DFT results

crystal, space group, theory, atomic volume [Å3/atom]
LiScBr4, Pmc21, r²SCAN+rVV10, 26.5